Computed values

compound; space group; theory; result
I4 Nb4 O1 Te9; C2/c; r²SCAN+rVV10; "EFG Vzz (O) 2.21 ×10²¹ V/m²; η of the EFG at O 0.27; magnitude of the O quadrupole coupling constant 1.37 MHz; highest O NQR frequency 0.404 MHz"
RbTlF2; Pmc21; r²SCAN shifted to the HSE06 gap; "direct absorption edge (α = 1 μm⁻¹) 4.17 eV; calculated absorption onset energy minus bandgap 0.22 eV; direct absorption edge (α = 10 μm⁻¹) 4.31 eV; α_dir(589 nm) 0.00 per μm; photovoltaic efficiency limit of a 0.5 μm film from direct optical transitions 0.0 %"
Cr1 Fe1 Sc1; C2/m; r²SCAN; volume per atom 15.8 Å^3/atom
Zr3TcZn2; P4/mmm; r²SCAN; average interband ε₂ between 800 and 2500 nm 27